First-principles data

r2SCAN+rVV10 predicts that bare buckled-dimer Si(100), p(2×2) cell, following HF adsorption to 6.8 × 10¹⁴ molecules cm⁻² (1.18 nm² surface cell) (remark: a rebuilt layer, which a real surface needn't reach; from a provisional projection) has a mean H-Si ICOHP (added H bonded to 1 Si) of -6.16 eV and a mean H-Si bond order ICOBI (added H bonded to 1 Si) of 0.94.